With r2SCAN, we obtain for TiWCo6 (space group Cmmm) a cell volume per atom of 11.4 Å³ per atom.

With r2SCAN, we obtain for AgZn6Al3 (space group P-3m1) a cell volume per atom of 15.2 Å³ per atom.